Calculated properties

DFT (r2SCAN) run on PbHg2F6 (P321), (10-10) slab finished: ionization potential = 6.9 eV
r²SCAN+rVV10 run on Y6Sc3C2N6 (P-31m) finished: density ρ = 5.12 g/cm3, energy above the convex hull of competing phases = 98 meV per atom, cohesive energy = 6.42 eV per atom, D(E_F) = 0.05 per eV per atom
DFT (r2SCAN) run on Be3CO (R-3) finished: E_form = -0.9 eV per atom
DFT (r2SCAN) run on MgZn3Se4 (P-43m) finished: bulk modulus B_0 = 61 GPa
DFT (r2SCAN) run on TbTiTaN4 (Pnma) finished: density ρ = 8.55 g/cm3, energy above the convex hull of competing phases = -22 meV per atom
hybrid DFT (HSE06) run on Fe2(P2O7)Cl2 (C2) finished: theoretical E_gap = 3.7 eV
spin-polarised G0W0@HSE06 (with PBEsol+U's spin-orbit coupling added) run on FeV(BO3)2 (P2/c) finished: conduction-band-edge exchange splitting ΔE_ex (G₀W₀/HSE06 + SOC) = 0.00 eV, G0W0(HSE06) quasiparticle gap including SOC = 3.30 eV, energy of the lowest unoccupied d state above the CBM (G0W0 on HSE06, with SOC) = 0.00 eV
r²SCAN+U run on Ti2GeO3 (Pmc2_1) finished: volume = 13 Å³/atom
DFT (r2SCAN) run on In2W2O5 (P2_1/c) finished: E_form = -1.7 eV per atom
DFT (r2SCAN) run on Mn2CoZn (P4/mmm) finished: highest magnetic moment on any atom = 3.82 μ_B, J_s = 1.87 T, Fermi-level spin polarization magnitude = 27 %, energy advantage of parallel spin alignment over the best alternative arrangement = 8 meV per magnetic atom
r²SCAN+U+rVV10 run on MoSeF7 (P-1) finished: E_form = -2.2 eV per atom
r²SCAN+rVV10 run on SnSe7 (P1) finished: E_form = -0.1 eV per atom
G0W0@HSE06 with spin-orbit coupling run on Li2BaGe (Pmmn), start: HSE06 finished: G₀W₀ margin of the topological class = 0.73 eV, signed inversion gap at the G0W0 level (negative when bands are inverted) = 0.73 eV, lasting inversion energy E_inv at the G_0W_0 level = 0.73 eV
DFT (r2SCAN) run on NaCo2N2 (P-3m1) finished: volume = 11 Å³/atom
DFT (r2SCAN) run on Hf4MnAlB4 (P-6m2) finished: shear modulus of elasticity = 118 GPa, Young's modulus E = 279 GPa
DFT (r2SCAN) run on LaMn2GeSi (I4mm) finished: shear modulus of elasticity = 62 GPa, Young's modulus E = 149 GPa